First-principles data

compound; symmetry; theory; bulk elastic modulus [GPa]
Ti2Zr2N3; #12; PBEsol; 221